crystal & case & method & N–H bond length of the H with the most positive partial charge [Å] & zero-point energy correction [kJ/mol] & co-ordination number of the silver centre \\
\hline
aqueous species Ag(C3H4N2)2⁺ & linear, singlet, ligand bound by 2 ring N, protonated at ring N ×2; ligand, in any protonation state: imidazole & B3LYP-D4/C-PCM with no outer waters & 1.019 & 384.2 & 2 \\